First-principles data

Q: What does rev-vdW-DF2 give for the reaction O2* → 2 O* on Ru(10-15) (remark: this method missed its lab check; it probably has a faster way to split)?
A: The E_a from the adsorbed reactant is 0.00 eV and the transition-state energy relative to the gas-phase reactant is -2.82 eV.

Task: estimate the HSE06 on r2SCAN geometries result for an In atom (bonded to 5 O and 1 H; to 6 O without the defect; 2.07 Å from the defect) at an O vacancy holding two H (charge +2; as one H on metal and a hydroxyl; the missing O was bonded to 2 In and 2 Zn; nearest metals Zn at 1.9 Å, In at 2.2 Å, In at 2.2 Å, Zn at 2.6 Å and Zn at 3.5 Å) in amorphous mixed oxide of indium, gallium and zinc in the atomic proportions 2:1:1 (remark: such values missed their lab check, which had only other elements; a learned potential made the glass).
Answer: ¹¹⁵In nuclear quadrupole coupling constant (C_Q) -261 MHz